Pd₃Ru₃Sc₂C₂ (space group P-4m2, #115) / PBE / theoretical band gap: 0.00 eV
Al₂ScBiO₆ (space group I-42m, #121), at 4 GPa / LDA / volume: 9.6 Å³/atom
In₄As₃Sb (space group Amm2, #38) / PET-OMat-S (machine-learned potential) / shear modulus (Hill average): 22.29 GPa / Young's modulus (Hill average): 57.31 GPa / Poisson's ratio (Hill average): 0.285 / Vickers hardness (empirical estimate): 3.366 GPa / longitudinal speed of sound in a polycrystal: 3.731 km/s / transverse speed of sound in a polycrystal: 2.044 km/s
LaVN2 (space group P4/mmm) / PBEsol (remark: not the ground state) / magnetic moment: 0.41 μB/atom
Zr₂W₂Se₇Te (space group P3m1, #156) / GFN1-xTB (tight binding) (remark: doubtful: it relaxed to a cell whose proportions differ from the given one's by over 8%) / volume: 21.4 Å³/atom
wurtzite CdSe (space group P63mc) / PBEsol / electron effective mass: 0.04 m_e [measured: electron mass = 0.13 m_e (wurtzite, 300 K)]
B₃AlN₃As (space group P3m1, #156) / PET-MAD-S 1.6 (machine-learned potential) (remark: without LO-TO splitting) / highest zone-center phonon: 1143 cm-1
YIn2Al2N5 (space group Cm) / PBE / volume: 14.0 Å³/atom
cubic cesium antimonide, at 1.5 GPa / PBEsol / electron effective mass: 0.37 m_e
TiSnCa₂O₆ (space group P4/mmm, #123) / PBEsol / volume: 12.2 Å³/atom
Nb5C2N3 (space group R-3m) / rSCAN / density of states within about 0.2 eV of the Fermi level: 0.416 states/eV per atom
hexagonal delafossite copper scandium oxide / PET-OMAD-S (machine-learned potential) (remark: without LO-TO splitting) / highest zone-center phonon: 739 cm-1